Simulation summary

| compound | space group | system | theory | remark | result |
|---|---|---|---|---|---|
| hexagonal Sc2N | P6_3mc, no. 186 | - | PBEsol | - | bulk modulus 105 GPa |
| WC-type ZrTe | - | Zr-site Ca, 1 in 18 | BLYP | doubtful: it includes the strain energy of another functional's geometry | substitution energy -0.77 eV |